[PBEsol+DMFT] VSn2PtS8 (space group P-3m1), on the lattice of VSn2PtSe8: largest lasting moment of a d shell in the paramagnet = 1.210 μB, largest instantaneous moment of a d shell = 1.983 μB, mass enhancement of the quasiparticles = 2.309
[PBEsol+DMFT] Br1 Rh1 Te1 (space group P3m1): largest lasting moment of a d shell in the paramagnet = 0.000 μB, largest instantaneous moment of a d shell = 1.153 μB
[PBEsol+DMFT] FeB-type TiSi (space group Pnma): largest lasting moment of a d shell in the paramagnet = 0.105 μB, largest instantaneous moment of a d shell = 1.637 μB, mass enhancement of the quasiparticles = 1.139
[PBEsol+DMFT] Co1 Fe6 Ge1 (space group P4/mmm): largest lasting moment of a d shell in the paramagnet = 2.225 μB, largest instantaneous moment of a d shell = 2.537 μB
[PBEsol+DMFT] Co2 Ni4 Pd1 Pt1 (space group Pmmm), -0.5% uniaxial strain along [100]: largest lasting moment of a d shell in the paramagnet = 1.502 μB, largest instantaneous moment of a d shell = 1.846 μB, mass enhancement of the quasiparticles = 3.144
[PBEsol+DMFT] F2 O1 Ti1 (space group P4/mmm): largest lasting moment of a d shell in the paramagnet = 0.000 μB, largest instantaneous moment of a d shell = 1.092 μB
[PBEsol+DMFT] In3 Pd4 (space group I4/mmm), on the lattice of Ag4In3: largest lasting moment of a d shell in the paramagnet = 0.007 μB, largest instantaneous moment of a d shell = 0.627 μB, mass enhancement of the quasiparticles = 1.007
[PBEsol+DMFT] Hf1 N3 V2 (space group P2₁/m), on the lattice of HfTi2N3: largest lasting moment of a d shell in the paramagnet = 0.877 μB, largest instantaneous moment of a d shell = 1.937 μB, mass enhancement of the quasiparticles = 1.958
[PBEsol+DMFT] Fe2Pt2CuNi2 (space group C2/m): largest lasting moment of a d shell in the paramagnet = 2.491 μB, largest instantaneous moment of a d shell = 2.745 μB
[PBEsol+DMFT] Co2 Ni1 Ti1 (space group P4/mmm), on the lattice of TiRhCo2: largest lasting moment of a d shell in the paramagnet = 0.478 μB, largest instantaneous moment of a d shell = 1.619 μB, mass enhancement of the quasiparticles = 1.813
[PBEsol+DMFT] Ag1 Co3 Cu4 (space group Pmm2), on the lattice of Pt3AgCu4: largest lasting moment of a d shell in the paramagnet = 1.397 μB, largest instantaneous moment of a d shell = 1.780 μB, mass enhancement of the quasiparticles = 4.164
[PBEsol+DMFT] D03 Fe₃Al, -1% biaxial strain in the (111) plane: largest lasting moment of a d shell in the paramagnet = 2.181 μB, largest instantaneous moment of a d shell = 2.518 μB
[PBEsol+DMFT] Au3 Nb1 Te4 (space group P4̄2m): largest lasting moment of a d shell in the paramagnet = 0.085 μB, largest instantaneous moment of a d shell = 1.761 μB, mass enhancement of the quasiparticles = 1.053
[PBEsol+DMFT] V2 W7 (space group P3̄m1): largest lasting moment of a d shell in the paramagnet = 0.082 μB, largest instantaneous moment of a d shell = 1.790 μB, mass enhancement of the quasiparticles = 1.072
[PBEsol+DMFT] As2 Fe1 Hf4 Zr2 (space group Amm2): largest lasting moment of a d shell in the paramagnet = 0.309 μB, largest instantaneous moment of a d shell = 1.764 μB, mass enhancement of the quasiparticles = 1.092
[PBEsol+DMFT] Ag2 V1 Zn5 (space group I4/mmm): largest lasting moment of a d shell in the paramagnet = 1.555 μB, largest instantaneous moment of a d shell = 2.531 μB, mass enhancement of the quasiparticles = 2.350